DFT results

| compound | symmetry | system | functional | remark | result |
|---|---|---|---|---|---|
| alpha-quartz SiO2 | P3221 | P on Si's site next to a vacancy of O, net spin 0 μB at charge +1 and 1 μB at charge 0, in a metastable form at charge 0 | HISS | the carrier changes its orbital on the way; such barriers missed their lab check, and real ones can be far lower | Marcus-theory energy barrier to electron capture, initial charge +1 0.00 eV; non-radiative hole-capture barrier by Marcus theory, starting from charge state 0 1.73 eV |
| baddeleyite-type HfO₂ | - | substitutional Rh on the Hf site, total magnetic moment 1 μB for q = -2 and 0 μB for q = -3, metastable configuration at q = -3 | HISS | a lower electronic state was found; one vibration describes it poorly; the host also self-traps holes; such barriers missed their lab check, and real ones can be far lower | non-radiative hole-capture barrier by Marcus theory, starting from charge state -3 1.73 eV |
| Si | - | Ir interstitial, net spin moment: 1 μB for charge 0, 0 μB for charge -1 | r²SCAN | other motions may carry the capture; the carrier changes its orbital on the way; such barriers missed their lab check, and real ones can be far lower | non-radiative hole-capture barrier by Marcus theory, starting from charge state -1 0.11 eV |
| monoclinic Ga₂O₃ | - | substitutional N on the O site, 3-fold Ga-coordinated O site, mean distance 1.91 Å, total magnetic moment 0 μB for q = +3 and 1 μB for q = +2, metastable configuration for q = +3 | r²SCAN | one charge is never the lowest (negative U); a lower electronic state was found; one charge would lose its carrier to a band; the host also self-traps holes; from an extrapolated curve; such barriers missed their lab check, and real ones can be far lower | non-radiative hole-capture barrier by Marcus theory, starting from charge state +2 0.43 eV |
| 4H-SiC | P6₃mc | substitutional As on the Si site neighboring a C vacancy, at the h site of Si and the k site of C, spin moment 0 μB in charge state +3 and 1 μB in charge state +2 | DD-r2SCAN | the pair isn't bound at some charges; such barriers missed their lab check, and real ones can be far lower | Marcus-theory energy barrier to electron capture, initial charge +3 2.15 eV; hole capture barrier Eb (classical, CCD, initial charge state q = +2) 0.05 eV; non-radiative hole-capture barrier by Marcus theory, starting from charge state +2 0.04 eV |